Calculated properties

When a defect pair of Zr at the Hf position and an O monovacancy in monoclinic hafnium dioxide (#14) (O site in a shell of 3 Hf, mean radius 2.08 Å, charge states +1 and 0 with net moments of 1 μB and 0 μB respectively, the 0 state being metastable) is calculated with HSE06 hybrid DFT (remark: such energies were too low in their lab check), the vertical optical emission energy, conduction band to defect, charge +1 before capture is 0.64 eV and the optical ionization energy (vertical) for electron detrapping from charge 0 is 2.64 eV. When an Ir interstitial defect in wurtzite gallium(III) nitride (μ_tot(q = +3) = 0 μB, μ_tot(q = +2) = 1 μB, q = +2 in a metastable atomic configuration) is calculated with HISS (remark: one charge is never the lowest (negative U); such values missed their lab check), the vertical optical emission energy, conduction band to defect, charge +3 before capture is 0.93 eV, the optical ionization energy (vertical) for electron detrapping from charge +2 is 3.24 eV, the vertical emission energy for recombination of a valence band hole with the defect in charge state +2 is 0.82 eV and the vertical photoionization energy for hole emission from charge state +3 is 3.13 eV. When P on N's site in beta-Si3N4 (P63/m) (on the N site with 3 Si neighbours at a mean 1.73 Å, net spin 0 μB at charge +2 and 1 μB at charge +1) is calculated with DD-r²SCAN (remark: one charge is never the lowest (negative U); such values missed their lab check), the vertical optical emission energy, conduction band to defect, charge +2 before capture is 2.71 eV, the optical ionization energy (vertical) for electron detrapping from charge +1 is 6.64 eV, the vertical emission energy for recombination of a valence band hole with the defect in charge state +1 is 0.32 eV and the vertical photoionization energy for hole emission from charge state +2 is 4.24 eV. We ran HSE06 hybrid DFT on a Si monovacancy in quartz (silicon dioxide) (#154) (μ_tot(q = -3) = 1 μB, μ_tot(q = -4) = 0 μB, q = -4 in a metastable atomic configuration) (remark: an unsure charge correction; such energies were too low in their lab check) and found that its vertical optical emission energy, conduction band to defect, charge -3 before capture is 0.33 eV, its optical ionization energy (vertical) for electron detrapping from charge -4 is 3.45 eV, its vertical emission energy for recombination of a valence band hole with the defect in charge state -4 is 4.37 eV and its vertical photoionization energy for hole emission from charge state -3 is 7.49 eV.